Simulation summary

Formula, Case, Functional, Remark, Result
H in place of one Si atom 5.1 Å below the Si/Ti-terminated Ti5Si3(0001) surface, "H sits at the side of the vacancy, whose formation is included", BEEF-vdW on rescaled rev-vdW-DF2 geometries, the same calculation in rev-vdW-DF2 missed its lab check on pure metals, "substitution energy (H taken from gaseous ½ H2, Si returned to solid Si) 3.11 eV"
"In-substituted C54-TiSi2(131) (one Ti site, 2.8 Å below the Si/Ti-terminated surface)", "crystal axes a, b, c in order of increasing length", RPBE on rescaled rev-vdW-DF2 geometries, the same calculation in rev-vdW-DF2 missed its lab check on pure metals, "substitution energy (In taken from gaseous InH3 minus 3/2 H2, Ti returned to solid Ti) 2.18 eV; segregation energy (from the like site 4.6 Å deep, negative if this site is favored) 0.14 eV"
Si/Ti-terminated TiSi(210) with one Ti atom 3.1 Å below the surface replaced by Ge, "axes labelled so that b < c < a, relaxed Ge sits off its lattice site", rev-vdW-DF2, this method missed its lab check on pure metals, "substitution energy (Ge taken from solid Ge, Ti returned to solid Ti) 3.37 eV; segregation energy (from the like site 5.1 Å deep, negative if this site is favored) -0.69 eV"
nickel replacing one molybdenum atom 1.2 Å beneath the silicon-terminated (10-11) face of hexagonal MoSi2, -, r²SCAN+rVV10 on rescaled rev-vdW-DF2 geometries, the same calculation in rev-vdW-DF2 missed its lab check on pure metals, "substitution energy (Ni taken from ferromagnetic solid Ni, Mo returned to solid Mo) 0.95 eV; segregation energy (from the like site 4.6 Å deep, negative if this site is favored) -0.89 eV"